Simulation summary

When the cleavage of the Si–Si bond in the Si cluster model SiHF2-SiH3 by aqueous NH2O⁻ (plus 3 explicit H2O, etchant conc. 1 M, proceeding associatively) is calculated with r²SCAN-D4/SMD//B3LYP-D4 (remark: this method missed its lab check; no saddle was found, so a constrained structure stands in for it), the first transition-state free energy referenced to the reactants at infinite separation (silicon–oxygen bond formation, 25 °C) is 22.9 kJ mol⁻¹. We ran PBEsol on r²SCAN geometries on V on Al's site in AuAl2 [Fm-3m] (rich limits set by the pure elements or spontaneous vacancies, ignoring other compounds) (remark: not checked against measurements) and found that its solution energy of V under Au-rich conditions, relative to bulk V is 1.01 eV and its solution energy of V under Al-rich conditions, relative to bulk V is 1.69 eV. We ran ωB97X-D3(BJ) on the product complex of the vapor-phase ligand redistribution WH2F4 + AlH3 → WH3F3 + AlH2F (multiplicity: singlet) and found that its d(Al–F) for the bond formed by the reaction is 1.81 Å and its MBO of the Al–F bond that forms in the reaction is 0.62. When the reaction SiH3Cl* → SiH2Cl* + H* on Si-terminated PtSi(011) (axes b < a < c) precovered with 4.4 PF3 per nm² (surface cell area 1.58 nm²) is calculated with rev-vdW-DF2 (remark: this method missed its lab check on clean surfaces' barriers; the layer has a lower arrangement that the search missed; counts from the reactant's rearranged layer; the search may have missed a lower arrangement of the layer; any barrier to entering the layer is left out), the transition-state level on the energy profile, with the gas-phase reactant as zero is -0.18 eV.